Y3ZnGa2 in I4/mmm, No. 139, (001)-plane biaxial strain: +3%, cell clamped out of plane / vdW-DF-cx / density of states N(E) averaged over approximately E_F ± 0.4 eV: 0.640 states/eV per atom
Ti2Ta2CoAl7 in Imm2 / DFT (r2SCAN) / density of states N(E) averaged over approximately E_F ± 0.4 eV: 0.483 states/eV per atom / spin polarisation near the Fermi level: -7.56 % / maximum spin magnetic moment on a single atom: 1.352 μB